DFT results

r2SCAN gives LaScNiP₂ [P6₃mc] a heat of formation of -1.49 eV per atom.

r2SCAN+U linear response, Monte Carlo gives yttrium iron garnet (Y₃Fe₅O₁₂) (transition: Curie) a Curie temperature from linear-response exchange parameters of 442 K. When it is measured, the Curie temperature is 560 K (ferrimagnet).

r2SCAN predicts that KNaMgO₂ [C2/c] has an atomic volume of 15.1 Å3/atom.

r2SCAN+rVV10 gives LiV₂O₄ spinel a net magnetization of 0.43 Bohr magnetons per atom.

r2SCAN+rVV10 predicts that Li5CrI8 [Cmmm] has a theoretical density of 4.49 g cm⁻³, an energy above the lowest-energy combination of other phases of 6 meV/atom and a cohesive energy E_c of 2.83 eV per atom.

PBE against the same mixture predicts that NiScAsO6 [P312] (compare: mixture) has a ΔE_PBE vs. competing-phase mixture of -66 meV/atom.

r2SCAN gives BiIrSe [P2₁3] (nonmagnetic calculation) a theoretical density of 12.49 g cm⁻³ and a cohesive energy E_c of 4.30 eV per atom. In the lab, BiIrSe (pyrite type, P213) shows a density of 12.82 g/cm³ (298 K, ordered, X-ray density).

r2SCAN+rVV10 predicts that perovskite NaSbO₃ [Pnma] has a net magnetization of 0.00 Bohr magnetons per atom.

r2SCAN gives Na₂RuVO₆ [P1] a calculated band gap E_g of 0.62 eV.

r2SCAN gives MoNiAs₂ [P6₃/mmc] a heat of formation of -0.32 eV per atom.

HSE06 predicts that PtIn2I8 [C2/m] has a calculated band gap E_g of 2.50 eV.

r2SCAN+rVV10 predicts that CrOCl [Pmmn] has a theoretical density of 3.64 g cm⁻³, an energy above the lowest-energy combination of other phases of 29 meV/atom and a cohesive energy E_c of 4.70 eV per atom. In the lab, it shows a density of 3.5 g/cm³.

r2SCAN predicts that LiCu₄FeO₈ [R3m] (remark: the magnetic order is undecided) has a net magnetization of 0.21 Bohr magnetons per atom.

PBE predicts that LiCa2F5 [C2/c] has a calculated minimum vertical gap between the valence and conduction bands of 7.58 eV.

r2SCAN gives La₄Cu₃MoO₁₂ [Im3̄m] a highest magnetic moment on any atom of 0.45 μB, a saturation magnetisation μ_0M_s of 0.00 T, an abs((N_↑ − N_↓)/(N_↑ + N_↓)) at E_F of 0.0 % and an energy change from FM to the most stable non-FM ordering of -47 meV per magnetic atom.

r2SCAN gives Zr6CoAu [Pm-3] a highest magnetic moment on any atom of 1.67 μB, a saturation magnetisation μ_0M_s of 0.00 T, an abs((N_↑ − N_↓)/(N_↑ + N_↓)) at E_F of 0.0 % and an energy change from FM to the most stable non-FM ordering of -65 meV per magnetic atom.

r2SCAN+rVV10 predicts that GdPtCu₂Zn₂ [C222₁] has a net magnetization of 0.00 Bohr magnetons per atom.

PBEsol predicts that MgV₂O₆ [I4/mmm] has a net magnetization of 0.00 Bohr magnetons per atom.

r2SCAN+U gives Ba₂CeNbO₆ [C2/m] a calculated minimum vertical gap between the valence and conduction bands of 0.52 eV.

r2SCAN gives K2NiVF6 [Fm-3m] a net magnetization of 0.50 Bohr magnetons per atom.

r2SCAN predicts that V2WO8 [C2] has a net magnetization of 0.00 Bohr magnetons per atom.

PBE gives Al₃O₃N [R3̄m] a theoretical density of 3.63 g cm⁻³, an energy above the lowest-energy combination of other phases of 48 meV/atom and a cohesive energy E_c of 6.04 eV per atom. In the lab, Al3O3N (cubic, Fd-3m) shows a density of 3.78 g/cm³ (calculated from lattice parameter).

PBE gives NaSbO₂ [Pca2₁] an atomic volume of 20.8 Å3/atom.

LDA gives NaSb₃O₈ [P2] a net magnetization of 0.00 Bohr magnetons per atom.